Computed values

Formula, Symmetry, Case, Theory, Remark, Smallest-magnitude principal value of the ¹⁷O hyperfine tensor [MHz], ¹⁷O A-tensor eigenvalue of intermediate magnitude [MHz], ¹⁷O principal hyperfine coupling constant (largest in magnitude) [MHz], Core spin-polarisation contribution to A_iso(¹⁷O) [MHz]
baddeleyite-type HfO2, -, "complex formed by a S dopant on an O site and a C dopant on an O site, charge -1, spin 1/2, on the O site with 4 Hf at a mean 2.20 Å and the O site with 3 Hf at a mean 2.08 Å, about C1 symmetry, nucleus: O with 4 Hf at 2.12 to 2.31 Å, 2.76 Å from the atom with the most spin", HSE06, this charge is never the stable one, -2.79, -3.13, -8.79, 1.43
monoclinic ZrO2, -, "complex formed by a Si dopant on a Zr site and a Mg dopant on a Zr site, charge -1, spin 1/2, about C1 symmetry, nucleus: O with 2 Zr at 2.09 to 2.15 Å, with the most spin", HSE06, this charge is never the stable one, 78.6, 81.0, -302, 109
alpha-Al2O3, R-3c, "Ca on Al's site next to a vacancy of O, charge 0, spin 1/2, about C1 symmetry, nucleus: O with 4 Al at 1.85 to 1.98 Å, 1.96 Å from the atom with the most spin", HSE06, -, -41.3, -41.5, -62.3, 4.79
HfZrO4, "Pc, No. 7", "complex formed by a Ta dopant on a Hf site and a Sc dopant on a Hf site, polar orthorhombic phase, Hf and Zr in alternate (001) planes, charge +1, spin 1/2, about C1 symmetry, nucleus: O with 2 Zr at 2.04 to 2.15 Å and 1 Hf at 2.15 Å, 2.76 Å from the atom with the most spin", HSE06, -, -0.63, -0.73, -14.1, 3.54